First-principles data

When CH2OH on O/Ir(111) at an O precoverage of 9.7 atoms/nm² (supercell area of 1.03 nm²) is calculated with rev-vdW-DF2 (remark: the layer rearranges into a higher form than its reference, and a lower one may exist; the search may have missed a lower arrangement of the layer), the shortest C–Ir bond length between adsorbate and surface is 2.19 angstrom, the internal C-H bond length of the adsorbate is 1.10 angstrom, the internal C-O bond length of the adsorbate is 1.38 angstrom and the internal O-H bond length of the adsorbate is 0.98 angstrom.